m-ZrO2, technetium substitutional on zirconium, charge -1, spin 1, about C1 symmetry, nucleus: Zr with 7 O at 2.05 to 2.27 Å, 3.18 Å from the atom with the most spin by DD-PBE0 on HSE06 geometries (remark: not checked against measurements) => C_Q(⁹¹Zr) -19.6 MHz
HfZrO4 (Pc), tungsten–lanthanum defect pair (W_Hf–La_Zr), polar orthorhombic phase, Hf and Zr in alternate (001) planes, charge -2, spin 3/2, about C1 symmetry, nucleus: Zr with 7 O at 2.05 to 2.25 Å, 3.38 Å from the atom with the most spin by HSE (remark: not checked against measurements) => C_Q(⁹¹Zr) -15.7 MHz, η_EFG 0.86